DFT results

According to RPBE ΔSCF on r2SCAN+rVV10 geometries, a surface Ru atom (bonded to 9 Ru, and to O of the adsorbate; 1.2 Å below the adsorbate-free surface's top heavy atom) beside intact adsorbed BuOH on Ru(0001) with a quarter monolayer of atomic oxygen adsorbed at hcp hollows in a (2×2) arrangement (0.99 nm⁻² coverage) (remark: its lab check passed, but had no case like this) has a Ru 3d5/2 binding energy (referenced to the Fermi level, calibrated to one measured line) of 279.70 eV and an E_B(Ru 3d5/2) − E_B(substrate Ru 3d5/2) of -0.29 eV.